When Ca₄In₂O [I4₁/amd, No. 141] is calculated with BEEF-vdW, the DOS near EF (about ±0.4 eV) is 0.344 states/eV per atom.
We ran DFT-r2SCAN on neutral Vac_Sb in Rh₄Sn₃Sb [Pm, No. 6] (simulation box of 32 atoms) and found that its DOS near EF (about ±0.4 eV) is 0.437 states/eV per atom.
We ran DFT-HSE06 on Hf₃NbMo₂N₆ [R3, No. 146] and found that its DOS near EF (about ±0.4 eV) is 0.213 states/eV per atom.
When CuAl2-type Ta₂Ni [I4/mcm, No. 140] is calculated with DFT (LDA), the DOS near EF (about ±0.4 eV) is 0.939 states/eV per atom.
When MgMnIn₄Se₈ [R3m, No. 160] is calculated with DFT-r2SCAN (remark: not the ground state), the DOS near EF (about ±0.4 eV) is 0.099 states/eV per atom, the electron spin polarization in an energy window around EF is 93.17 % and the maximum local spin moment is 4.502 Bohr magnetons.
We ran DFT-r2SCAN on BaZn2AlSn [I4mm] and found that its DOS near EF (about ±0.4 eV) is 0.322 states/eV per atom.
We ran DFT-HSE06 on Pb_Ag in Ba₂AgO₃ [Immm, No. 71] (20% Pb-doped) (remark: doubtful: the cell isn't fully relaxed) and found that its DOS near EF (about ±0.4 eV) is 0.003 states/eV per atom.
We ran r2SCAN+rVV10 on Zr_W in ordered W₀.₅Mo₀.₅Ni [P4/mmm, No. 123] (1 of 8 replaced) and found that its DOS near EF (about ±0.4 eV) is 0.872 states/eV per atom.
We ran DFT-r2SCAN on TaV₂Ga [P4/mmm, No. 123] and found that its DOS near EF (about ±0.4 eV) is 0.792 states/eV per atom.
We ran r2SCAN+rVV10+SOC on B_C (site 3 of 3) in Hf₃Zr₂C₃N₂ [Cm, No. 8] (1 of 9 replaced) and found that its DOS near EF (about ±0.4 eV) is 0.200 states/eV per atom.
We ran DFT-PBEsol on HoCr₆Ge₆ [P6/mmm, No. 191] and found that its DOS near EF (about ±0.4 eV) is 1.113 states/eV per atom, its electron spin polarization in an energy window around EF is -28.52 % and its maximum local spin moment is 3.676 Bohr magnetons.
When V2W [I4/mmm] is calculated with HISS, the DOS near EF (about ±0.4 eV) is 0.971 states/eV per atom.
When neutral La_Pt in SrLaPt₂P₂ [P6₃/mmc, No. 194] (simulation box of 48 atoms) is calculated with HISS, the DOS near EF (about ±0.4 eV) is 0.221 states/eV per atom.
We ran DFT-PBEsol on neutral Vac_Au in AuCu₂Sn₃ [P6₃/mmc, No. 194] (simulation box of 36 atoms) and found that its DOS near EF (about ±0.4 eV) is 0.350 states/eV per atom.
We ran DFT-r2SCAN on a neutral Pt-on-Ru antisite (next to 6 Pt and 6 Ru) in Ru5Pt3 [Cmm2] (32-atom cell) and found that its DOS near EF (about ±0.4 eV) is 1.204 states/eV per atom.
We ran WC on Si substituting for Al (site 1 of 3) in Sr2MgAu3Al4 [C222] (1 in 12) and found that its DOS near EF (about ±0.4 eV) is 0.468 states/eV per atom.
We ran DFT-PBEsol on Cd substituting for Ag (site 3 of 4) in Pd3Ag7 [P-1] (1 in 21) and found that its DOS near EF (about ±0.4 eV) is 0.310 states/eV per atom.
We ran rev-vdW-DF2 on A15 V₃Si and found that its DOS near EF (about ±0.4 eV) is 1.281 states/eV per atom.
We ran AM05 on Al2AsSb [R-3m] and found that its DOS near EF (about ±0.4 eV) is 0.362 states/eV per atom.
When neutral Cᵢ in TiHf₄NbC₆ [P3m1, No. 156] (simulation box of 48 atoms) is calculated with r2SCAN+SOC, the DOS near EF (about ±0.4 eV) is 0.199 states/eV per atom.
We ran DFT-PBEsol on Ge_Fe in FePt₂Ni [P4/mmm, No. 123] (1 of 8 replaced) and found that its DOS near EF (about ±0.4 eV) is 0.911 states/eV per atom, its electron spin polarization in an energy window around EF is -51.32 %, its total magnetic moment per cell is 33.95 Bohr magnetons and its maximum local spin moment is 3.192 Bohr magnetons.
When Cd_Al (next to 3 Al, 2 Ni and 3 Pt) in PtNi₃Cu₂Al₄ [P3m1, No. 156] (1 of 16 replaced) is calculated with HSEsol, the DOS near EF (about ±0.4 eV) is 0.354 states/eV per atom.
When MgAgCuIn [F4̄3m, No. 216] is calculated with DFT-PBEsol, the DOS near EF (about ±0.4 eV) is 0.236 states/eV per atom.
When neutral Hᵢ in Cu₅AlP [P4/mmm, No. 123] (simulation box of 28 atoms) is calculated with DFT (LDA), the DOS near EF (about ±0.4 eV) is 0.274 states/eV per atom.
We ran DFT-HSE06 on neutral Vac_Ga (next to 2 N) in InGa₂N₂As [Imm2, No. 44] (simulation box of 30 atoms) and found that its DOS near EF (about ±0.4 eV) is 0.076 states/eV per atom.
We ran DFT-PBEsol on neutral Cuᵢ in Ba₂CuAuO₄ [P4/mmm, No. 123] (simulation box of 32 atoms) and found that its DOS near EF (about ±0.4 eV) is 0.458 states/eV per atom and its maximum local spin moment is 0.000 Bohr magnetons.
When CaLaNi₄In₂ [Pmm2, No. 25] is calculated with BEEF-vdW, the DOS near EF (about ±0.4 eV) is 0.742 states/eV per atom.
When S_O in tetragonal CuRh₂O₄ (1 of 16 replaced) is calculated with DFT-r2SCAN, the DOS near EF (about ±0.4 eV) is 0.643 states/eV per atom, the electron spin polarization in an energy window around EF is -37.65 %, the total magnetic moment per cell is 3.938 Bohr magnetons and the maximum local spin moment is 0.419 Bohr magnetons.
We ran DFT-r2SCAN on neutral Sc_Zn in Sc₄PtZn₂Ga [R3̄m, No. 166] (simulation box of 32 atoms) and found that its DOS near EF (about ±0.4 eV) is 0.670 states/eV per atom.
When neutral Caᵢ in Ca₂Au₃InGa₄ [P4̄m2, No. 115] (simulation box of 30 atoms) is calculated with BEEF-vdW, the DOS near EF (about ±0.4 eV) is 0.394 states/eV per atom.
We ran r2SCAN-L on Hf₃ZrS₇Te [P3m1, No. 156] (remark: doubtful) and found that its DOS near EF (about ±0.4 eV) is 0.174 states/eV per atom.
When Zr_Ti (site 4 of 4) in Hf₃Ti₄N₇ [I4mm, No. 107] (12.5% Zr-doped) is calculated with DFT-PBEsol, the DOS near EF (about ±0.4 eV) is 0.380 states/eV per atom.